Computed values

[DFT-r2SCAN] CaPtSi3 (space group I4mm): interband ε2 (3 eV) = 16, interband ε2 (5 eV) = 8.3
[DFT-HSE06] C7H14ClN10O6Sm (space group P-1, #2) (remark: 4f levels left out): calculated least direct gap = 5.36 eV
[r²SCAN+rVV10] C6H10N8O12Sr (space group C2/c, #15): mean Bader basin volume (Sr) = 17.1 Å³, mean Bader basin volume (C) = 7.6 Å³, mean Bader basin volume (O) = 15.7 Å³, mean Bader basin volume (N) = 10.1 Å³, mean Bader basin volume (H) = 2.7 Å³
[DFT-r2SCAN] Bi1 Ca1 La1 O6 Sr1 (space group Pc, #7): mean Bader charge (Sr) = 1.62 e, mean Bader charge (Ca) = 1.57 e, mean Bader charge (La) = 2.15 e, mean Bader charge (Bi) = 2.57 e, mean Bader charge (O) = -1.32 e
[DFT-r2SCAN] La2 O2 Pd1 (space group I4/mmm, #139): elastic constant (C11) = 135 GPa, elastic constant (C12) = 40.3 GPa, elastic constant (C13) = 33.6 GPa, elastic constant (C33) = 104 GPa, elastic constant (C44) = 6.6 GPa, elastic constant (C66) = 49.6 GPa
[DFT-r2SCAN] Al22 Gd1 O34 (space group P-1, #2): gap slope with pressure = 14.5 meV/GPa, calculated gap slope with log volume = -2.35 eV, log moment slope with log volume = 0.03, hydrostatic bulk modulus = 162 GPa
[r²SCAN+rVV10] Ta3WTe2S6 (space group Imm2): permittivity at 633 nm (ε1) = 9.5, permittivity at 633 nm (ε2) = 3.5
[r²SCAN+rVV10] LiReBr6 (space group C2/m): resistivity times mean free path along worst axis = 190 ×10⁻¹⁶ Ω m², spin polarisation of current = 100 %